Calculated properties

a-InGaZnO$_4$ at a low density of 4.75 g/cm³, O atom (bonded to 2 In and 2 Zn; 2.71 Å from the defect) at an O vacancy (charge +2; the missing O was bonded to 1 In and 3 Zn; nearest metals In at 2.0 Å, Zn at 2.0 Å, Zn at 2.3 Å, Zn at 3.1 Å and Zn at 3.2 Å)
functional: LAK on r2SCAN geometries
remark: such values missed their lab check; a learned potential made the glass
C_Q (e²qQ/h) of ¹⁷O: -2.78 MHz